Calculated properties

Compound	Space group	System	Functional	Remark	Result
Ge7Se6Te	C2/m	at 1.5 GPa	r²SCAN	doubtful	shortest distance from Se to its first shell of neighbours 2.741 Å; longest distance from Se to its first shell of neighbours 2.871 Å
rock-salt TiN	Fm-3m	-	GGA-PBEsol	-	density of states within about 0.2 eV of the Fermi level 0.403 states/eV per atom; mean Fermi velocity 7.327 10⁵ m/s